First-principles data

Si(100)(2×1)-Cl, one Cl atop each dimer atom, etch step (*Si)SiCl3 + Cl(g) → *Si• + SiCl4(g) (Cl• breaking the last Si-Si back bond; once the site has reacted with 2 Cl2), cell area 1.18 nm² / transition-state theory on HSE06-D3(BJ)//r2SCAN+rVV10 with a CCSD(T) cluster correction (remark: this method missed its lab check on barriers; includes the strain of a crowded layer; semilocal DFT tends to lower or remove radicals' barriers; without the halogen atom's spin-orbit coupling) / log10(rate/s⁻¹) per free site, from the gas at 1 Torr and 25 °C -4.0 / log10(rate/s⁻¹) per free site, from the gas at 1 Torr and 250 °C -0.4 / log10(rate/s⁻¹) per free site, from the gas at 1 Torr and 600 °C 1.5